formula	symmetry	system	functional	remark	result
AuSnSb	P3m1, No. 156	P = 6 GPa	DFT (LDA)	-	mean atomic volume 22.2 Å^3/atom
Sn3S4Se2	C2/m, No. 12	-1.5% strain applied along the [010] axis	PET-MAD-S 1.6+D3(BJ) (machine-learned potential)	-	mean atomic volume 23.9 Å^3/atom
O	P4_2/mnm, No. 136	P = 4.5 GPa	HSE06+D3	doubtful: two programs disagree under rVV10	mean atomic volume 13.3 Å^3/atom
Cs2GeCl5Br	I4mm, No. 107	-	HISS	-	calculated bandgap 3.87 eV
FePtAgNi5	P4/mmm	-	DFT-PBEsol	without LO-TO splitting	maximum zone-center phonon frequency (no LO-TO splitting) 283 cm-1
ScZnGa5	P4/mmm	-	r²SCAN+SOC	-	E_f -0.21 eV per atom
hexagonal CdS	-	-1.5% strain applied along the [1-100] axis	DFT-PBEsol	-	lowest zone-center optical phonon frequency (negative if imaginary) 40.96 cm-1
LuAgSSe	R-3m, No. 166	+3% biaxial strain parallel to (11-20), zero out-of-plane strain	PET-MAD-S 1.6 (machine-learned potential)	-	energy difference ΔE with respect to the unstrained lattice 17.41 meV atom⁻¹; average in-plane normal stress (+ tensile, − compressive) 3.887 GPa